Simulation summary

When a free pair of neutral nitrogen and cobalt atoms (different orbitals for different spins, lowest state found) is calculated with scalar-relativistic ωB97M-V (remark: unlike r2SCAN's), the net number of unpaired electrons at 0.5 Å is 0.00, the net number of unpaired electrons at 0.7 Å is 0.00, the net number of unpaired electrons at 0.8 Å is 0.00, the net number of unpaired electrons at 0.9 Å is 0.00, the net number of unpaired electrons at 1 Å is 0.00 and the net number of unpaired electrons at 1.1 Å is 0.00.